Computed values

rev-vdW-DF2 run on β-Si3N4(0001) with 6.0 NH2 and 6.0 NH per nm², band of the symmetric N-C stretch of CH3 bonded to N (2 modes per cell) at the reacting site after the step N-H* + HfCp(NMe2)3 → N-Hf(C5H5)(NMe2)2* + HNMe2, 1.5 nm² cell (remark: the product may have lower forms) finished: mean length of the stretching bonds = 1.457 Å
rev-vdW-DF2 run on low-cristobalite SiO2(101) (single-silanol coverage: 4.9 nm⁻²), band of the symmetric N-C stretch of CH3 bonded to N (3 modes per cell) at the reacting site after the step Zn-O-H* + Hf(NMe2)4 → Zn-O-Hf(NMe2)3* + HNMe2 (earlier: ZnMe2 binds at O-H and loses Me as CH4, then H2O replaces the grafted group's Me with OH, releasing CH4), 1.6 nm² cell (remark: the product may have lower forms) finished: mean length of the stretching bonds = 1.462 Å
rev-vdW-DF2 run on bare rutile SnO2(110), band of the antisymmetric Sn-O stretch of O bonded to Mo and three Sn (mixed with the Sn-O stretch of O bonded to Mo and Sn; the lower in wavenumber of 2 such; one mode per cell) at the reacting site after the step MoO2Cl2 → MoO2Cl* + Cl*, 1.3 nm² cell (remark: the product may have lower forms) finished: mean length of the stretching bonds = 2.108 Å
rev-vdW-DF2 run on bare Cu(111), band of the C-H stretch of CH3 bonded to N (mixed with the symmetric C-H stretch of CH3 bonded to Si; 2 modes per cell) at the reacting site after the step SiMe3(NMe2) → SiMe3* + NMe2*, 0.9 nm² cell (remark: the product may have lower forms) finished: mean length of the stretching bonds = 1.109 Å
DFT-PBEsol run on otherwise H-covered Si(111), band of the Si-Si stretch of SiH3 bonded to Si (mixed with the motion of the slab's own bonds; 2 modes per cell) at the reacting site after the step Si2H6(g) → SiH3* + SiH3* (at two neighbouring top atoms (bare Si and bare Si)), 1.2 nm² cell (remark: the product may have lower forms) finished: mean length of the stretching bonds = 2.347 Å
r2SCAN+rVV10 run on α-Al2O3(0001) (hydroxylated, bridging OH: 15.3 nm⁻²), band of the antisymmetric C-H stretch of CH2 bonded to two C (mixed with the symmetric C-H stretch of CH3 bonded to C; one mode per cell) at the reacting site after the step O-H* + Ru(EtCp)2 → O-Ru(EtCp)* + EtCpH, 1.4 nm² cell (remark: the product may have lower forms) finished: mean length of the stretching bonds = 1.099 Å, Cartesian force constant between the bond's two atoms (along the bond) = 28.0 eV/Å², share of the named motion in the band = 59 %
r2SCAN+rVV10 run on clean p(2×2)-reconstructed Ge(100) surface with asymmetric dimers, band of the C-H stretch of CH3 bonded to N (the 2nd highest in wavenumber of 3 such; 2 modes per cell) at the reacting site after the step Hf(NMe2)4 → Hf(NMe2)3* + NMe2*, 1.3 nm² cell (remark: the product may have lower forms) finished: mean length of the stretching bonds = 1.105 Å, Cartesian force constant between the bond's two atoms (along the bond) = 26.2 eV/Å²
r2SCAN+rVV10 run on bare Ru(0001) surface, band of the C-H stretch of CH bonded to two C and Ru (the higher in wavenumber of 2 such; 5 modes per cell) at the reacting site after the step RuCp2 → Ru(C5H5)* + C5H5*, 1.0 nm² cell (remark: the product may have lower forms) finished: mean length of the stretching bonds = 1.080 Å, Cartesian force constant between the bond's two atoms (along the bond) = 34.0 eV/Å²
rev-vdW-DF2 run on bare Ta(110) surface, band of the C-C stretch of CH bonded to two C and Ru (mixed with the bend of CH bonded to two C and Ru; the higher in wavenumber of 2 such; 2 modes per cell) at the reacting site after the step RuCp2 → Ru(C5H5)* + C5H5*, 1.2 nm² cell (remark: the product may have lower forms) finished: mean length of the stretching bonds = 1.429 Å
r2SCAN+rVV10 run on amorphous InGaZnO4 surface with 6.9 OH groups per nm², band of the O-H stretch of hydrogen-bonded OH bonded to two Zn (one mode per cell) at the reacting site after the step O-H* + AlMe3 → O-AlMe2* + CH4, 1.2 nm² cell (remark: one small patch, and a learned potential made the glass; the product may have lower forms) finished: mean length of the stretching bonds = 0.974 Å, Cartesian force constant between the bond's two atoms (along the bond) = 44.2 eV/Å², hydrogen-bond length from H to O = 2.04 Å
DFT-PBEsol run on bare Al(111) surface, band of the antisymmetric C-H stretch of CH3 bonded to N (4 modes per cell) at the reacting site before the step SiMe3* → SiMe2* + Me* (earlier: SiMe3(NMe2) dissociates at its bond to NMe2), 1.1 nm² cell finished: mean length of the stretching bonds = 1.108 Å
DFT-PBEsol run on hydroxylated monoclinic HfO2(001), with 7.6 bridging OH per nm², band of the antisymmetric Hf-O stretch of O bonded to three Hf (mixed with the skeletal bend at Hf bonded to three Cl and three O; the lower in wavenumber of 2 such; one mode per cell) at the reacting site before the step O-H* + O-HfCl3* → (O)2HfCl2* + HCl (earlier: HfCl4 binds at O-H and loses Cl as HCl; one surface proton had also moved), 1.1 nm² cell finished: mean length of the stretching bonds = 2.087 Å
rev-vdW-DF2 run on bare Ir(111) surface, band of the Ir-F stretch of F bonded to Ir (one mode per cell) at the reacting site before the step F* + SiF3* → SiF4 (earlier: SiF4 dissociates at its bond to F), 1.0 nm² cell finished: mean length of the stretching bonds = 1.967 Å
r2SCAN+rVV10 run on bare Pt(111) surface, band of the Ru-O stretch of O bonded to Ru (one mode per cell) at the reacting site after the step RuO4 → RuO3* + O*, 1.1 nm² cell (remark: the product may have lower forms) finished: mean length of the stretching bonds = 1.672 Å, Cartesian force constant between the bond's two atoms (along the bond) = 43.2 eV/Å²
rev-vdW-DF2 run on clean (010) surface of the β polymorph of Ga2O3, band of the symmetric N-C stretch of CH3 bonded to N (one mode per cell) at the reacting site after the step SiMe3(NMe2) → SiMe3* + NMe2*, 1.4 nm² cell (remark: the product may have lower forms) finished: mean length of the stretching bonds = 1.494 Å
rev-vdW-DF2 run on Si0.5Ge0.5(100)-(2×1), with one H on each dimer atom, band of the Ge-H stretch of GeH bonded to Ge and two Si (one mode per cell) at the reacting site after the step Si-H* + Hf(NEtMe)4 → Si-Hf(NEtMe)3* + HNEtMe, 1.2 nm² cell (remark: one random arrangement of the alloy; the product may have lower forms) finished: mean length of the stretching bonds = 1.559 Å
DFT-PBEsol run on bare Mo(110) surface, band of the C-N stretch of NH bonded to C and two Mo (mixed with the bend of CH bonded to two C and two Mo; one mode per cell) at the reacting site after the step aniline → NHPh* + H* (aniline dissociates at a bond to H), 1.1 nm² cell (remark: the product may have lower forms) finished: mean length of the stretching bonds = 1.408 Å
rev-vdW-DF2 run on AlN(10-10) surface with each top-layer Al capped by one OH and each top-layer N by one H, band of the antisymmetric Al-N stretch of NH bonded to three Al (one mode per cell) at the reacting site before the step O-H* + HfCl4 → O-HfCl3* + HCl, 0.9 nm² cell finished: mean length of the stretching bonds = 1.898 Å